Computed values

- AlN, pair made of a vacancy on the N sublattice and Hf on the Al site, charge -1, spin 1/2, about C1 symmetry, nucleus: Al with 3 N at 1.92 to 1.95 Å, 2.76 Å from the atom with the most spin: HSE06 aluminum-27 nuclear quadrupole coupling eQV_zz/h -8.69 MHz, EFG asymmetry parameter η 0.46, Voronoi atomic spin population ρ 0.051 electrons, site-projected net spin of s character (PAW sphere) -0.005 electrons, d-orbital spin population in the atom's PAW sphere 0.007 electrons